{"compound": "Sc2C3N6", "space_group": "C2/m", "method": "PET-OMAD-S (machine-learned potential)", "polycrystalline shear modulus in the Voigt-Reuss-Hill approximation [GPa]": 56.84, "Hill-averaged Young's modulus [GPa]": 147.2, "highest zone-center phonon frequency of the computed cell [cm-1]": 2093, "Poisson's ratio (Hill)": 0.295, "longitudinal wave velocity of the polycrystalline aggregate [km s⁻¹]": 8.145, "v_t (polycrystal) [km s⁻¹]": 4.391}
{"compound": "TiSeS", "space_group": "R-3m", "system": "4 + 4 superlattice", "method": "r2SCAN+rVV10", "average DOS within approximately ±0.4 eV of the Fermi level [states/eV per atom]": 0.274}
{"compound": "orthorhombic Rb4CuAgP2", "space_group": "Amm2, #38", "system": "superlattice period 2 + 2", "method": "DFT (r2SCAN)", "mean atomic volume [Å3/atom]": 30.3}
{"compound": "NaTmSe2", "space_group": "R-3m", "method": "hybrid DFT (HSE06)", "magnetic moment per atom [μB/atom]": 0.50}
{"compound": "rhombohedral Ti2Al3Pt3", "space_group": "R-3m, #166", "system": "superlattice period 1 + 1", "method": "DFT-PBEsol", "elastic Debye temperature θ_D [K]": 379.2}
{"compound": "Mg2YGe2", "space_group": "I4/mmm", "method": "hybrid DFT (HSE06)", "remark": "doubtful: it includes the strain energy of another functional's geometry", "formation energy [eV per atom]": -0.48}
{"compound": "monoclinic MnCoFe6Pd2Ni2", "space_group": "Pm, #6", "system": "superlattice period 1 + 1", "method": "hybrid DFT (HSE06)", "calculated VBM–CBM gap [eV]": 0.00}
{"compound": "orthorhombic TaNbFe", "space_group": "Fmmm, #69", "method": "SevenNet-0 (machine-learned potential)", "formation energy [eV per atom]": -0.22}